First-principles data

At the harmonic transition-state theory on RPBE//rev-vdW-DF2 level, the reaction MoF2* + H* → MoF* + HF* on Si-terminated tetragonal MoSi2(112) (remark: the surface itself rearranges) shows a log₁₀(k_1/s⁻¹), forward step, per site with θ = 1 for each adsorbed reactant, T = 200 °C of 10.1, a log₁₀(k_1/s⁻¹), forward step, per site with θ = 1 for each adsorbed reactant, T = 300 °C of 10.7, a log₁₀(k_1/s⁻¹), forward step, per site with θ = 1 for each adsorbed reactant, T = 400 °C of 11.1 and a log10 of the backward rate constant in site⁻¹ s⁻¹ at 300 °C and unit coverages of 4.7.
At the hybrid DFT (HSE06) level, a Na interstitial defect (Naᵢ) in ordered Hf₀.₅Zr₀.₅O₂ (Pc) (an ordered alloy, in the lowest form on its migration path) (remark: a rival form or path lies close; not checked against measurements) shows a minimum principal component of the elastic dipole tensor, charge state +1, Fermi level at the valence band maximum (positive for expansion) of 13.6 eV, an elastic dipole tensor, middle principal component, q = +1, E_F at VBM, positive if the defect expands the lattice of 13.7 eV and a maximum eigenvalue of the elastic dipole tensor P_ij for q = +1 and E_F = E_VBM (positive = expansive) of 20.5 eV.